Calculated properties

compound  space group  system  method  remark  CBM depth below vacuum [eV]  expt.
Li2PbO3  -  (010) film, about 14 Å thick, with Sn for the outermost Pb  DFT (PBEsol)  -  4.78  -
(110)-oriented ThNiSi surface  I4_1md  4.3 Å film  DFT (PBEsol)  -  3.33  -
ordered GaTe0.5S0.5  P-3m1  freestanding sheet, 1 layer  rev-vdW-DF2  doubtful  4.14  -
(100)-oriented scandium aluminate perovskite surface  -  7.8 Å film  r2SCAN+D3(BJ)  -  2.96  -
(010)-oriented CdHg2SeTe2 surface  Cmc2_1  11.7 Å film  DFT (PBEsol)  -  4.51  -
(110)-oriented magnesium tin nitride surface  I-42d  3.4 Å film  DFT (PBEsol)  -  4.27  -
(11-20)-oriented ordered AlP0.75As0.25 surface  P3m1  3.9 Å film  DFT (PBEsol)  -  3.83  -
(100)-oriented BaMg2O3 surface  Immm  5.3 Å film  r2SCAN meta-GGA  -  1.68  -
(100)-oriented HgP2 surface  Pna2_1  4.9 Å film  HISS  -  3.27  -
Ge6SnSe8  R-3  freestanding sheet, 1 layer  rVV10  -  5.01  -
(11-20)-oriented MgBe2P2 surface  P-3m1  5.4 Å film  r2SCAN meta-GGA  -  4.39  -
(11-20)-oriented CaMg5As4 surface  P-3m1  8.6 Å film  HISS  -  3.06  -
(100)-oriented CsRbBi2S4 surface  C2  19.6 Å film  r2SCAN meta-GGA  -  2.86  -
Mo2S2SeTe  -  freestanding sheet  r2SCAN meta-GGA  doubtful  3.75  -
(11-20)-oriented Cd3Hg2S2Te3 surface  R3m  6.6 Å film  vdW-DF2  -  4.09  -
(11-20)-oriented InAl3As3Sb surface  R3m  10.4 Å film  DFT (PBEsol)  -  4.45  -
(110)-oriented Ag2HgGeS2Se2 surface  Fmm2  14.4 Å film  DFT (PBEsol)  -  5.34  -
Sb2S2Te  R3m  sheet, 1 layer  rVV10  doubtful  4.33  -
(010)-oriented Pb2CdSe2Te surface  Immm  6.1 Å film  r2SCAN+rVV10+SOC  -  3.84  -
(100)-oriented SrCaTi2O6 surface  I-42m  8.1 Å film  BEEF-vdW  -  3.97  -
Ca2MnI6  P-31m  freestanding sheet, 2 layers  HSE06 hybrid DFT  -  2.81  -
MgY2F8  C2/m  (001) surface, 12.9 Å film  vdW-DF-cx  -  1.03  -
(010)-oriented Zn3Se2Te surface  Cc  6.1 Å film  HSE12  -  3.18  -
Cd5SSe4  I-4m2  (100) surface, 4.3 Å film  SCAN+rVV10  -  3.79  -
CsTl2NbTe4  I-42m  (001) surface, 9.0 Å film  DFT-LDA  -  3.60  -
Sn3GeS4Se4  -  neutral S-on-Se antisite (site 3 of 4) in a sheet, 36-atom cell  r2SCAN meta-GGA  -  5.48  -
ZrTeSe4  C2/m  sheet, 2 layers  r2SCAN+rVV10  -  4.70  -
MgCd2Cl6  C2/m  freestanding sheet, 1 layer  TASK  -  2.50  -
(010)-oriented AgBi2Se3Cl surface  P2_1/m  10.2 Å film  DFT-LDA  -  4.35  -
(001)-oriented indium(III) phosphide surface  P4_2/mnm  14.6 Å film  vdW-DF3-opt2  -  4.71  InP (zinc blende, F-43m): electron affinity = 4.38 eV (300 K)
(11-20)-oriented ordered Mg0.25Hg0.75Te surface  R3m  4.6 Å film  DFT (PBEsol)  -  3.60  -
CaAuBiSe3  P21/m  (100) surface, 15.1 Å film  SCAN+rVV10  -  4.42  -